Simulation summary

transition-state theory on optB88-vdW//r2SCAN+rVV10 gives the reaction [C4H10O3P]* + Ru(tmm)(CO)3 → [C4H10O3P]Ru(tmm)(CO)2* + CO (Ru(tmm)(CO)3 = tricarbonyl(trimethylenemethane)ruthenium) at a full inhibitor layer of butylphosphonic acid (bound by BuPO3H2 + OH* → PC4H10O3* + H2O; 3.4 per nm²) on amorphous SiO2 surface with an OH density of 4.1 nm⁻² (1.45 nm² supercell, gas pressure 10 Pa) (remark: not checked against measurements; one patch of a glass that a learned potential made; the slab has a lower form; with estimated vibrations) a Arrhenius activation energy of desorption of the gaseous product (250 °C) of 0.41 eV and a log10 of the rate constant of desorption of the gaseous product in s⁻¹ (250 °C) of 11.2.